Simulation summary

We ran r²SCAN on a substitutional cobalt impurity at the tantalum site in ferroelectric LiTaO₃ and found that its r_min(Co–O), charge state q = +4 is 1.67 angstrom, its off-centre displacement of the Co atom at charge +4 is 0.64 angstrom, its r_min(Co–O), charge state q = +1 is 1.76 angstrom, its off-centre displacement of the Co atom at charge +1 is 0.01 angstrom, its r_min(Co–O), charge state q = 0 is 1.80 angstrom and its off-centre displacement of the Co atom at charge 0 is 0.02 angstrom.